Computed values

Compound  System  Theory  Shortest bond from adsorbate C to surface Zr [Å]  Shortest bond from adsorbate Zn to surface O [Å]  Largest change in Zn-C bond length on adsorption [Å]
ZnMe2 adsorbed on bare monoclinic ZrO2(-111)  coverage 0.75 per nm², intact  r²SCAN+rVV10  2.71  2.14  0.112